RPBE predicts that the (301) surface of Co4Ni5 (space group I4/mmm) has a DFT-RPBE adsorption energy Ead of molecularly adsorbed H2O of -0.12 eV.
RPBE predicts that the (102) surface of Ir2ZnSi (space group P4/mmm) has a DFT-RPBE adsorption energy Ead of molecularly adsorbed H2O of -0.11 eV.
RPBE predicts that the (201) facet of N4ScTi3 (space group Cmmm) has a DFT-RPBE adsorption energy Ead of molecularly adsorbed H2O of -0.38 eV.
RPBE gives the (101) facet of HfMnSi (space group Pnma) a DFT-RPBE adsorption energy Ead of molecularly adsorbed H2O of -0.72 eV.
RPBE gives the (01-12) facet of N3YZr2 (space group P-3m1) a DFT-RPBE adsorption energy Ead of molecularly adsorbed H2O of -0.47 eV.
RPBE gives the (100) facet of Ge5Ti3V3 (space group C2/m) a DFT-RPBE adsorption energy Ead of molecularly adsorbed H2O of -1.01 eV.
RPBE predicts that the (100) facet of C3NTi4 (space group Pm-3m) has a DFT-RPBE adsorption energy Ead of molecularly adsorbed H2O of -0.25 eV.
RPBE gives the (10-14) facet of C2HfTa (space group R-3m) a DFT-RPBE adsorption energy Ead of molecularly adsorbed H2O of -0.42 eV.
RPBE predicts that the (012) facet of Ge4Ni3Pt (space group P2_1/m) has a DFT-RPBE adsorption energy Ead of molecularly adsorbed H2O of -0.07 eV.